First-principles data

formula; symmetry; case; functional; result
RuCoGaGe (110) surface; F-43m; 4.2 Å film; PBEsol+SOC; "mean density of states in a window of roughly ±0.2 eV centred on EF 1.265 states/eV per atom; largest local spin magnetic moment μ_spin 0.827 Bohr magnetons; max. abs. orbital moment on a single atom 0.104 Bohr magnetons"
K2OsBr6 (110) surface; C2/m; 11.7 Å film; optPBE-vdW; work function φ 5.43 eV